DFT results

Calculations on KScHf₃N₅ [R3m] with r2SCAN meta-GGA yield a volumetric mass density of 8.89 g/cc, a decomposition energy ΔE_d (compound minus competing phases) of 20 meV per atom, a cohesion energy of 6.58 eV/atom and a density of states at the Fermi energy of 0.11 per eV per atom.
Calculations on YTcSi2 [Cmcm] with r2SCAN meta-GGA yield a formation energy per atom of -0.53 eV/atom.
Calculations on Cd₃ZnTe₂Se₂ [Pmn2₁] with r2SCAN+rVV10 yield a volumetric mass density of 5.70 g/cc, a decomposition energy ΔE_d (compound minus competing phases) of 31 meV per atom and a cohesion energy of 2.63 eV/atom.
With r2SCAN meta-GGA, we obtain for the (411) surface of FeIr₈ [I4/mmm] a work function φ of 5.26 eV.